V_Si near the SiO2/Si(110) interface, d = 1.0 Å into Si from interface 1, site coordinated by 1 O and 3 Si atoms by HISS (remark: one site in one model; one charge is only metastable; includes a wider rearrangement of the stack; the same calculation in HSE06 missed its lab check) -> energy of the -1/-2 charge transition level above the valence-band maximum of silicon 1.94 eV